Computed values

* tetragonal TiHfSr2O6(100) slab (No. 87), 11.3 Å film: GGA-PBE average nearest-neighbor distance ⟨dNN⟩ 2.057 Å, extent of the slab's atomic coordinates along the surface normal 10.52 Å, minimum atomic pair distance r_min 1.773 Å
* eta-AuSn4 (Ccce), (001) surface, 13.1 Å film: GGA-PBE average nearest-neighbor distance ⟨dNN⟩ 2.838 Å, extent of the slab's atomic coordinates along the surface normal 12.14 Å, minimum atomic pair distance r_min 2.754 Å
* rhombohedral NiCoLa2(11-20) slab (No. 160), 4.0 Å film: GGA-PBE (remark: doubtful: the cell's symmetry or starting geometry may have kept it from a lower structure) average nearest-neighbor distance ⟨dNN⟩ 2.346 Å, extent of the slab's atomic coordinates along the surface normal 2.346 Å, minimum atomic pair distance r_min 2.300 Å
* Ta2WSi6, (001) film, about 13 Å thick ({0001} on the underlying hexagonal axes), with Nb for the outermost Ta: GGA-PBE average nearest-neighbor distance ⟨dNN⟩ 2.554 Å, height difference Δz between the highest and lowest atoms 10.99 Å, distance from a substituent to the closest unsubstituted atom of the slab 2.528 Å
* monoclinic ZrHf2S2Se4 (No. 8), 2D form, 1 layer: PBE+D3(BJ) average nearest-neighbor distance ⟨dNN⟩ 2.599 Å, height difference Δz between the highest and lowest atoms 3.227 Å, cell length a 3.702 Å, b 19.20 Å
* tetragonal TiLaLiO4(100) slab (No. 129), 3.8 Å film: GGA-PBE average nearest-neighbor distance ⟨dNN⟩ 1.985 Å, extent of the slab's atomic coordinates along the surface normal 4.073 Å, minimum atomic pair distance r_min 1.767 Å
* cubic Ru2NbTi(110) slab (No. 225), 6.6 Å film: GGA-PBE average nearest-neighbor distance ⟨dNN⟩ 2.647 Å, extent of the slab's atomic coordinates along the surface normal 4.518 Å, minimum atomic pair distance r_min 2.579 Å
* tetragonal Ni2SSe (No. 99), 2D form, 2 layers: rev-vdW-DF2 average nearest-neighbor distance ⟨dNN⟩ 2.237 Å, height difference Δz between the highest and lowest atoms 7.359 Å, mean interlayer d-spacing 4.825 Å